Within r²SCAN molecular dynamics, one impact of a neutral 35 eV Ar atom on (100)-oriented silicon with 13.5 × 10¹⁴ fluorine atoms/cm² added to its bare p(2×2) asymmetric-dimer surface (incident along the normal, aimed at a point 0.1 Å from the highest Si atom, on a line that passes 1.30 Å from F 0.8 Å above the top and 1.50 Å from F 0.6 Å above the top, slab at 0 K, at the moment of the greatest force on the projectile) (remark: one trajectory, not a mean) is found to have a force on the projectile of 56.2 eV/Å, a distance from the projectile to the nearest Si atom of 1.46 Å, a depth of the projectile (below the host's highest atom, negative above it) of -1.33 Å and a kinetic energy of the projectile of 7.19 eV. Within r²SCAN molecular dynamics, one impact of a neutral 15 eV Ar atom on monolayer of WS2 (incident along the normal, on a line that passes 0.49 Å from S at the top and 1.42 Å from W 1.6 Å below the top, slab at 0 K, at the moment of the greatest force on the projectile) (remark: one trajectory, not a mean) is found to have a force on the projectile of 17.2 eV/Å, a distance from the projectile to the nearest S atom of 1.83 Å, a depth of the projectile (below the host's highest atom, negative above it) of -1.51 Å and a kinetic energy of the projectile of 5.47 eV. One impact of a neutral 5 eV F atom on bare Cu(111) (incident along the normal, on a line that passes 0.71 Å from Cu at the top and 1.90 Å from Cu at the top, slab at 0 K, at the moment of the greatest force on the projectile) was studied in r²SCAN molecular dynamics (remark: one trajectory, not a mean), where its force on the projectile equals 31.0 eV/Å, its distance from the projectile to the nearest Cu atom equals 1.36 Å and its depth of the projectile (below the host's highest atom, negative above it) equals -1.08 Å. One impact of a neutral 25 eV Br atom on F- and NH-containing amorphous Si$_{3}$N$_{4}$ after atomic rearrangement (incident along the normal, on a line that passes 1.77 Å from H 0.7 Å above the top and 1.30 Å from N at the top, slab at 0 K, at the moment of the greatest force on the projectile) was studied in r²SCAN molecular dynamics (remark: one trajectory, not a mean; a learned potential made the glass), where its force on the projectile equals 23.4 eV/Å, its distance from the projectile to the nearest Si atom equals 1.77 Å, its depth of the projectile (below the host's highest atom, negative above it) equals -0.06 Å and its kinetic energy of the projectile equals 8.08 eV. Within r²SCAN molecular dynamics, one impact of a neutral 25 eV He atom on bare W(100) surface (incident along the normal, on a line that passes 1.18 Å from W at the top and 1.79 Å from W at the top, slab at 0 K, at the moment of the greatest force on the projectile) (remark: one trajectory, not a mean) is found to have a force on the projectile of 68.1 eV/Å, a distance from the projectile to the nearest W atom of 1.07 Å, a depth of the projectile (below the host's highest atom, negative above it) of 2.43 Å and a kinetic energy of the projectile of 3.37 eV.